Calculated properties

rev-vdW-DF2 gives solid Er(C11H24N3)(C5H5)2 (C11H24N3 has SMILES CC(C)[N-]C(=NC(C)(C)C)NC(C)C) (molecular lattice, primitive orthorhombic, sp. gr. Pbca, Z = 8) a d_avg(Er–N) of 2.275 Å, a d_avg(Er–C) of 2.646 Å, a nearest C–H distance between neighboring molecules of 2.68 Å, a nearest H–H distance between neighbouring molecules of 2.14 Å and a nearest C–C distance between neighbouring molecules of 3.49 Å.